First-principles data

* (11$\bar{2}$0)-oriented ordered Cd$_{0.5}$Hg$_{0.5}$Se$_{0.5}$Te$_{0.5}$ surface (R3m), 6.7 Å film: HSEsol theoretical band gap 1.60 eV
* (11$\bar{2}$0)-oriented ordered Mg$_{0.8}$Cd$_{0.2}$Te surface (R3m), 4.6 Å film: HSE06 hybrid DFT theoretical band gap 3.46 eV